Simulation summary

Formula & Space group & System & Theory & γ$_{surf}$ [J/m^2] \\
\hline
rhombohedral AuCoS$_{2}$(11$\bar{2}$0) slab & R$\bar{3}$m, rhombohedral & top layer AuCoS2, then AuCoS2 & r2SCAN & 0.9 \\